{"formula": "WNi₃In₂", "sg": "P4/mmm", "xc": "r2SCAN", "average volume per atom [Å3/atom]": 14.3}
{"formula": "delafossite CuAlO2", "sg": "R-3m", "case": "-1% uniaxial strain along [0001]", "xc": "r2SCAN", "lowest zone-centre optic mode frequency (negative when imaginary) [cm^-1]": 155.2, "average κL at 300 K [W/m·K]": 66.21, "lattice thermal conductivity κ⊥ (normal to c) at 300 K [W/m·K]": 59.66, "lattice thermal conductivity κL along c at 300 K [W/m·K]": 79.30, "orientation-averaged phonon thermal conductivity at 300 K for isotopically pure material [W/m·K]": 67.28, "experimental value": "unstrained CuAlO2 (delafossite, R-3m): thermal conductivity = 3.5 W/(m K) (298 K, bulk material), thermal conductivity = 3.5 W/(m K) (298 K)"}
{"formula": "AgCu", "sg": "Pm3̄m", "xc": "HISS", "remark": "without LO-TO splitting", "highest-frequency Γ mode without LO–TO splitting [cm^-1]": 181}
{"formula": "ordered HgS₀.₂₅Se₀.₅Te₀.₂₅", "sg": "C2/m", "case": "on the lattice of Sn4SSe2Te", "xc": "r2SCAN", "lowest zone-centre optic mode frequency (negative when imaginary) [cm^-1]": -116.9}
{"formula": "magnesium germanium arsenide", "sg": "I4̄2d", "xc": "SOGGA11-X", "calculated energy band gap [eV]": 3.06}
{"formula": "Ac₄N₂O₃", "sg": "C2/m", "xc": "HSE06", "average volume per atom [Å3/atom]": 21.6}
{"formula": "ordered V₂In₀.₅Al₀.₅C", "sg": "P6̄m2", "xc": "MACE-MPA-0 (machine-learned potential)", "lowest zone-centre optic mode frequency (negative when imaginary) [cm^-1]": 71.95}
{"formula": "TaVRu₂", "sg": "P4/mmm", "case": "on the lattice of ZrVRu2", "xc": "PBEsol", "net magnetization [Bohr magnetons per atom]": 0.35}